1. O in fcc Au: grain-boundary diffusion, Σ9 (114)[1-10] symmetric tilt: GGA-PBEsol (remark: the same calculation in r2SCAN missed its lab check) Ea along [1-10], with any defect formation energy included 0.24 eV, Ea along [22-1], with any defect formation energy included 0.78 eV, minimum activation energy over directions, referenced to bulk diffusion -0.39 eV, effective boundary activation energy with segregation, Qgb + E_seg, minus the bulk activation energy (lowest-Q direction) -0.93 eV
2. Si self-diffusion along the Σ3 (112)[1-10] symmetric tilt grain boundary in diamond-cubic Si, charge 0: GGA-PBEsol (remark: not checked against measurements) Ea along [1-10], with any defect formation energy included 2.37 eV
3. F diffusion along the coincidence interface of Cu(111) with Ru(0001), 13:12 surface cells in registry, relative rotation 16.1°, ruthenium strained by -2.7% and -2.7%: r²SCAN (remark: this method missed its lab check; an idealized interface) Ea along [-101], with any defect formation energy included 1.42 eV, Ea along [1-21], with any defect formation energy included 1.42 eV, minimum activation energy over directions, referenced to bulk diffusion 0.32 eV, effective boundary activation energy with segregation, Qgb + E_seg, minus the bulk activation energy (lowest-Q direction) -0.20 eV
4. Cl diffusion along the symmetrical [1-10] tilt boundary (Σ = 3, (112) boundary plane) in body-centred cubic W: GGA-PBEsol (remark: the same calculation in r2SCAN missed its lab check; metastable, as the host can rebuild around the defect) Ea along [1-10], with any defect formation energy included 3.40 eV, Ea along [11-1], with any defect formation energy included 3.31 eV
5. P diffusion within the Σ5 symmetric tilt grain boundary with (210) boundary plane and [001] tilt axis in fcc Ir: r²SCAN (remark: this method missed its lab check) Ea along [001], with any defect formation energy included 1.74 eV, Ea along [1-20], with any defect formation energy included 2.05 eV, minimum activation energy over directions, referenced to bulk diffusion -0.39 eV, effective boundary activation energy with segregation, Qgb + E_seg, minus the bulk activation energy (lowest-Q direction) -2.56 eV
6. bulk diffusion of Ru in Mo: RPBE (remark: the same calculation in r2SCAN missed its lab check) Q (formation + migration) 3.50 eV
7. S diffusion along the Σ7 (21-30)[0001] symmetric tilt grain boundary in hcp Ru: GGA-PBEsol (remark: the same calculation in r2SCAN missed its lab check; may depend on the cell's width) Ea along [4-510], with any defect formation energy included 3.60 eV, minimum activation energy over directions, referenced to bulk diffusion -1.87 eV, effective boundary activation energy with segregation, Qgb + E_seg, minus the bulk activation energy (lowest-Q direction) -4.36 eV
8. S diffusion along the Σ13 (431)[-111] symmetric tilt grain boundary in fcc Cu: RPBE (remark: the same calculation in r2SCAN missed its lab check; may depend on the cell's width) Ea along [-111], with any defect formation energy included 1.10 eV, minimum activation energy over directions, referenced to bulk diffusion -0.18 eV, effective boundary activation energy with segregation, Qgb + E_seg, minus the bulk activation energy (lowest-Q direction) -1.11 eV
9. bulk diffusion of W in fcc Rh: r²SCAN (remark: this method missed its lab check) Q (formation + migration) 4.17 eV
10. diffusion of F along the Mo(110)–TiN(111) coincidence boundary, TiN being Ti-terminated, 14:13 coincidence cell, rotation angle 0.8°, TiN strained by 0.2% and -2.7%: r²SCAN (remark: this method missed its lab check; an idealized interface) Ea along [-111], with any defect formation energy included 1.39 eV, Ea along [1-12], with any defect formation energy included 1.39 eV, minimum activation energy over directions, referenced to bulk diffusion 0.82 eV, effective boundary activation energy with segregation, Qgb + E_seg, minus the bulk activation energy (lowest-Q direction) -2.22 eV
11. F diffusion along the coherent interface of Ir(111) with Ru(0001), matched at 1:1 surface cells, rotated by 0°, Ru strained by 0.5% and 0.5%: r²SCAN (remark: this method missed its lab check; an idealized interface) Ea along [-101], with any defect formation energy included 3.04 eV, Ea along [1-21], with any defect formation energy included 3.04 eV, minimum activation energy over directions, referenced to bulk diffusion 0.10 eV, effective boundary activation energy with segregation, Qgb + E_seg, minus the bulk activation energy (lowest-Q direction) -0.32 eV
12. F diffusion along the coincidence interface of Ru(0001) with Si-terminated 3C-SiC(111), 4:3 coincidence cell, rotation angle 30°, SiC strained by 1.4% and 1.4%: r²SCAN (remark: this method missed its lab check; an idealized interface) Ea along [2-1-10], with any defect formation energy included 1.91 eV, Ea along [01-10], with any defect formation energy included 1.91 eV
13. Al diffusion along the coherent interface of Cu(111) with two sheets of h-BN, 1:1 coincidence cell, rotation angle 0°, BN strained by 0.7% and 0.7%: rev-vdW-DF2 (remark: the same calculation in r2SCAN missed its lab check; an idealized interface) Ea along [-101], with any defect formation energy included 1.49 eV, Ea along [1-21], with any defect formation energy included 1.49 eV, minimum activation energy over directions, referenced to bulk diffusion -0.28 eV, effective boundary activation energy with segregation, Qgb + E_seg, minus the bulk activation energy (lowest-Q direction) -0.36 eV
14. H diffusion along the coincidence interface of Mo(110) with Ru(0001), matched at 15:16 surface cells, rotated by 24.7°, Ru strained by 3% and 0.9%: GGA-PBEsol (remark: the same calculation in r2SCAN missed its lab check; an idealized interface) Ea along [-111], with any defect formation energy included 0.55 eV, Ea along [1-12], with any defect formation energy included 0.55 eV, minimum activation energy over directions, referenced to bulk diffusion 0.39 eV, effective boundary activation energy with segregation, Qgb + E_seg, minus the bulk activation energy (lowest-Q direction) -0.17 eV
15. Cl diffusion along the coincidence interface of Cu(111) with O-terminated α-quartz SiO2(0001), 4:1 coincidence cell, rotation angle 0°, SiO2 strained by 2.8% and 2.8%: RPBE (remark: the same calculation in r2SCAN missed its lab check; an idealized interface) Ea along [-101], with any defect formation energy included 1.49 eV, Ea along [1-21], with any defect formation energy included 1.49 eV
16. N diffusion along the coincidence interface between Ir (111) and the Ta-terminated (0001) face of WC-type TaN, 16:13 coincidence cell, rotation angle 13.9°, TaN strained by 2.7% and 2.7%: r²SCAN (remark: this method missed its lab check; an idealized interface) Ea along [-101], with any defect formation energy included 1.86 eV, Ea along [1-21], with any defect formation energy included 1.86 eV, minimum activation energy over directions, referenced to bulk diffusion -0.40 eV, effective boundary activation energy with segregation, Qgb + E_seg, minus the bulk activation energy (lowest-Q direction) -3.49 eV
17. Sn diffusion along the coincidence interface of Cu(111) with N-terminated TiN(111), matched at 4:3 surface cells, rotated by 30°, TiN strained by -2.4% and -2.4%: RPBE (remark: the same calculation in r2SCAN missed its lab check; an idealized interface) Ea along [-101], with any defect formation energy included 0.76 eV, Ea along [1-21], with any defect formation energy included 0.76 eV, minimum activation energy over directions, referenced to bulk diffusion -0.70 eV, effective boundary activation energy with segregation, Qgb + E_seg, minus the bulk activation energy (lowest-Q direction) -0.85 eV
18. Cl diffusion along the coincidence interface of Cu(111) with two sheets of graphene, graphene strained by -1.5% and -1.5% to fit a 12:13 surface-cell match at 16.1° rotation: RPBE+D4 (remark: the same calculation in r2SCAN missed its lab check; an idealized interface) Ea along [-101], with any defect formation energy included 0.74 eV, Ea along [1-21], with any defect formation energy included 0.74 eV, minimum activation energy over directions, referenced to bulk diffusion -1.31 eV, effective boundary activation energy with segregation, Qgb + E_seg, minus the bulk activation energy (lowest-Q direction) -3.66 eV
19. Co diffusion along the coincidence interface of Cu(111) with two sheets of 2H-MoS2, 19:12 coincidence cell, rotation angle 6.6°, MoS2 strained by -0.2% and -0.2%: RPBE+D4 (remark: the same calculation in r2SCAN missed its lab check; an idealized interface) Ea along [-101], with any defect formation energy included 1.66 eV, Ea along [1-21], with any defect formation energy included 1.66 eV, minimum activation energy over directions, referenced to bulk diffusion -1.07 eV, effective boundary activation energy with segregation, Qgb + E_seg, minus the bulk activation energy (lowest-Q direction) -1.30 eV
20. In diffusion along the coincidence interface of Cu(111) with Si-terminated 3C-SiC(111), matched at 13:9 surface cells, rotated by 13.9°, SiC strained by -1.4% and -1.4%: RPBE (remark: the same calculation in r2SCAN missed its lab check; an idealized interface) Ea along [-101], with any defect formation energy included 1.33 eV, Ea along [1-21], with any defect formation energy included 1.33 eV, minimum activation energy over directions, referenced to bulk diffusion -0.14 eV, effective boundary activation energy with segregation, Qgb + E_seg, minus the bulk activation energy (lowest-Q direction) -0.28 eV
21. Pt diffusion along the coincidence interface of Ir(111) with Ti-terminated TiN(111), matched at 16:13 surface cells, rotated by 13.9°, TiN strained by 0.8% and 0.8%: RPBE (remark: the same calculation in r2SCAN missed its lab check; an idealized interface; metastable, as the host can rebuild around the defect) Ea along [-101], with any defect formation energy included 3.33 eV, Ea along [1-21], with any defect formation energy included 3.33 eV, minimum activation energy over directions, referenced to bulk diffusion -0.57 eV, effective boundary activation energy with segregation, Qgb + E_seg, minus the bulk activation energy (lowest-Q direction) -0.93 eV
22. F diffusion along the coincidence interface of W(001) with TiN(001), 8:9 coincidence cell, rotation angle 45°, TiN strained by -0.2% and -0.2%: GGA-PBEsol (remark: the same calculation in r2SCAN missed its lab check; an idealized interface) Ea along [010], with any defect formation energy included 2.11 eV, Ea along [-100], with any defect formation energy included 2.11 eV, minimum activation energy over directions, referenced to bulk diffusion 1.06 eV, effective boundary activation energy with segregation, Qgb + E_seg, minus the bulk activation energy (lowest-Q direction) -3.82 eV
23. B diffusion along the coincidence interface of Cu(111) with bcc Ta(110), 14:10 surface cells in registry, relative rotation 10.2°, tantalum strained by 3.1% and -2.7%: GGA-PBEsol (remark: the same calculation in r2SCAN missed its lab check; an idealized interface) Ea along [-101], with any defect formation energy included 1.39 eV, Ea along [1-21], with any defect formation energy included 1.39 eV, minimum activation energy over directions, referenced to bulk diffusion 0.42 eV, effective boundary activation energy with segregation, Qgb + E_seg, minus the bulk activation energy (lowest-Q direction) -1.38 eV
24. Cu diffusion along the Σ5 (001) twist grain boundary in fcc Al: RPBE (remark: the same calculation in r2SCAN missed its lab check; may depend on the cell's width) Ea along [310], with any defect formation energy included 0.82 eV, Ea along [-130], with any defect formation energy included 0.82 eV, minimum activation energy over directions, referenced to bulk diffusion -0.32 eV, effective boundary activation energy with segregation, Qgb + E_seg, minus the bulk activation energy (lowest-Q direction) -0.54 eV